First-principles data

Q: What does ωB97X-D3(BJ) give for gaseous MoCl3(PMe3)2 (name: trichlorobis(trimethylphosphine)molybdenum)?
A: The smallest ∠(Cl–Mo–P) is 85 degrees, the max. bond angle Cl-Mo-P is 173 degrees and the angle P-Mo-P is 100 degrees.